We ran DFT-r2SCAN on HfO2: polar orthorhombic HfO2 with 1 N and 3 H added, and 1 O removed, in charge state −1, structure b39e99 and found that its energy from the start is -1.29 eV.
We ran DFT-r2SCAN on Si: silicon with 1 C, 1 O, 1 Si and 1 H added, structure 3dd2df and found that its energy from the start is -3.97 eV.
When C: diamond with 3 C removed, in charge state −1, structure 33055c is calculated with DFT-r2SCAN, the energy from the start is -1.39 eV.
When SiC: 4H-SiC with 3 Cl and 1 Si added, in charge state +2, structure 6542dd is calculated with PBEsol, the energy from the start is 2.16 eV.